Calculated properties

Within r2SCAN meta-GGA, Zr₄PdSi₄ in C2/m is found to have an average distance from the Pd site to its 4 nearest neighbors of 2.428 Å. Within r2SCAN meta-GGA, Ba₃SrPd₂O₆ in C2 is found to have an average distance from the Pd site to its 4 nearest neighbors of 2.053 Å.